{"compound": "trigonal NaIrSe2 (sodium iridium selenide)", "space_group": "P-3m1, #164", "method": "WC", "calculated Eg [eV]": 0.7}
{"compound": "PdCo8", "space_group": "I4/mmm", "method": "r2SCAN", "volumetric mass density [g/cm^3]": 9.396, "mean nearest-neighbor separation [Å]": 2.455, "lattice parameter a [Å]": 7.587, "lattice constant c [Å]": 3.549, "mean distance between the cobalt site and the 12 closest atoms [Å]": 2.518}
{"compound": "1T-TaSe2", "system": "under uniaxial strain of +2% in the [1-100] direction", "method": "PBEsol", "near-Fermi-level density of states (DOS, window half-width ≈ 0.2 eV) [states/eV per atom]": 0.554, "average electron speed at the Fermi level [10⁵ m/s]": 4.971}
{"compound": "tetragonal WGe2 (tungsten germanide)", "space_group": "I4/mmm, #139", "system": "under uniaxial strain of +1.5% in the [100] direction", "method": "PET-OMAD-S (machine-learned potential)", "remark": "without LO-TO splitting", "ω_max(Γ) [cm⁻¹]": 259}
{"compound": "tetragonal intermetallic IrNiCuAl3", "space_group": "P4mm, #99", "method": "LDA", "E_f [eV atom⁻¹]": -0.7}
{"compound": "ZrSi3CGe3", "space_group": "Pmm2", "method": "HSEsol", "remark": "without LO-TO splitting", "ω_max(Γ) [cm⁻¹]": 724}
{"compound": "W2MoC2Si", "space_group": "Amm2", "method": "r2SCAN", "calculated Eg [eV]": 0.0}
{"compound": "monoclinic SnGe3Se2Te2", "space_group": "Cm, #8", "method": "HISS", "remark": "doubtful: it relaxed to a cell whose proportions differ from the given one's by over 8%", "calculated Eg^dir [eV]": 1.014, "hole eff. mass (directional harmonic avg.) [m_0]": 0.303}
{"compound": "monoclinic GaAl6P3As4", "space_group": "C2/m, #12", "method": "r2SCAN", "E_f [eV atom⁻¹]": -0.3}
{"compound": "tetragonal Li2CuPS4", "space_group": "I-4, #82", "method": "r2SCAN", "E_f [eV atom⁻¹]": -0.9}
{"compound": "trigonal CsYSe2 (cesium yttrium selenide)", "space_group": "P-3m1, #164", "method": "WC", "hole eff. mass (directional harmonic avg.) [m_0]": 0.440}
{"compound": "tetragonal intermetallic Pt2CuGa", "space_group": "P4/mmm, #123", "method": "TPSS", "cell volume per atom [Å³ per atom]": 14}
{"compound": "LiIn3", "space_group": "I4/mmm", "method": "PBEsol", "softest optical mode frequency at q = 0 (negative if unstable) [cm⁻¹]": 68.08}
{"compound": "trigonal Mg2HgZnS4 (magnesium mercury zinc sulfide)", "space_group": "P3m1, #156", "method": "PBEsol", "C13 [GPa]": 44.55, "C33 [GPa]": 104.0, "C44 [GPa]": 16.58, "Poisson's ratio (Voigt–Reuss–Hill average)": 0.358, "polycrystalline longitudinal elastic wave velocity vl [km/s]": 4.620, "transverse acoustic velocity vT in polycrystalline form [km/s]": 2.173}
{"compound": "TaNiSi", "space_group": "F-43m", "system": "-1% biaxial strain in the (001) plane", "method": "HISS", "calculated Eg [eV]": 0.0}
{"compound": "MgZn4SeTe4", "space_group": "Imm2", "system": "-2.4% uniaxial strain along [001]", "method": "PBEsol", "strain energy [meV per atom]": 1.862, "uniaxial stress σ (positive in tension) [GPa]": -0.868}